Simulation summary

[TASK] Al2Ga2PN3 (P3m1): density of states within about 0.2 eV of the Fermi level = 0.039 states/eV per atom
[SevenNet-0 (machine-learned potential)] ordered K0.5Li0.5AlSi (P4mm): lowest optical phonon at the zone centre (negative if imaginary) = 48.15 cm⁻¹
[vdW-DF3-opt2] Ga2AlPSb2 (P3m1), +2% biaxial strain in the (10-10) plane, other dimensions held: theoretical band gap = 0.0 eV
[DFT-PBEsol] wurtzite magnesium selenide, +2% biaxial strain in the (0001) plane, other dimensions held: theoretical band gap = 2.3 eV; vs experiment: unstrained MgSe (zincblende, F-43m): band gap = 4.0 eV